low-density a-InGaZnO<sub>4</sub> model with ρ = 5.24 g·cm⁻³, O atom (bonded to 3 Zn; 2.98 Å from the defect) at an O vacancy (charge 0; the missing O was bonded to 1 In, 1 Ga and 1 Zn; nearest metals Ga at 1.5 Å, Zn at 1.7 Å, In at 2.3 Å, Zn at 3.0 Å and Zn at 3.2 Å) by HSE06 on r²SCAN geometries (remark: such values missed their lab check; a learned potential made the glass; the structure isn't a minimum in HSE06; the sign means little, as η is near 1) -> ¹⁷O NMR quadrupolar coupling parameter C_Q 3.32 MHz